Hg2ZnTe3 (space group Imm2, no. 44) by HSE06 → computed E_g (direct) 0.576 eV
Li4Cl3Br (space group R-3m), (11-20) surface, 9.3 Å film by r2SCAN+D3(BJ) → computed E_g (direct) 5.337 eV
BiSbTe3 (space group C2/m, no. 12) by PBE+D3 (remark: doubtful: the gap is so narrow that the bands may be crossed or inverted) → computed E_g (direct) 0.090 eV
pyrite-type PtSb2, (001) surface plane, 6.5 Å film by LDA (remark: doubtful: the gap is so narrow that the bands may be crossed or inverted) → computed E_g (direct) 0.253 eV; vs experiment: bulk PtSb2 (Pa-3): smallest direct gap 0.4 eV